Computed values

r2SCAN + T-matrix predicts that a C dopant on a P site in ZB InP (charge -1) (remark: not checked against measurements; the defect's scattering is probably a little low; a weak resonance can come from the cell's size) has a ν_res for phonon scattering of 3.0 THz.